Calculated properties

Calculations on boron replacing fluorine (B_{F}) in alpha-AlF3 [R-3c] with HSE (remark: this charge state isn't settled) yield a nearest-neighbour B–F distance, charge state +4 of 1.38 Å, an off-center distance of the B dopant, charge state +4 of 2.07 Å, a nearest-neighbour B–F distance, charge state +2 of 1.35 Å, an off-center distance of the B dopant, charge state +2 of 1.43 Å, a nearest-neighbour B–F distance, charge state +1 of 1.37 Å and an off-center distance of the B dopant, charge state +1 of 0.88 Å.